At the HSE level, H_i near the SiO2/4H-SiC(0001) and (000-1) interfaces (structure model 3) (5.0 Å into a-SiO2 from interface 1 (Si-face 4H-SiC(0001)/SiO2), coordinated by 1 O in charge state +1, by 1 Si in charge state -1) (remark: one site in one model; this method missed its lab check) shows an effective correlation energy U (charge 0) of -1.16 eV.